When a two-dimensional crystal of Bi is calculated with GGA-PBEsol, the mean distance to the nearest neighbour is 2.969 Å, the height between the outermost atoms is 2.950 Å, the lattice constant a is 4.548 Å, the lattice constant b is 4.827 Å and the mean distance from the Bi site to its 3 nearest neighbours is 3.043 Å.